Simulation summary

Calculations on an O atom (bonded to 4 In; 3.06 Å from the defect) at interstitial H (charge -1; as H on metal; nearest metals In at 1.8 Å, In at 1.8 Å, In at 3.2 Å, In at 3.3 Å and In at 3.5 Å) in amorphous In-Ga-Zn oxide (In:Ga:Zn = 10:1:1) with r2SCAN (remark: not checked against measurements; a learned potential made the glass; usually not the lowest form at this charge; includes a lasting rearrangement of the glass; without the cell's charged background, about 0.2 eV higher per unit of positive charge; with the core hole its sign may differ) yield an initial-state O 1s core-level shift (CLS) from the mean O binding energy in the defect-free film of 0.03 eV and a defect-induced initial-state shift in the O 1s binding energy of the same atom of -0.03 eV.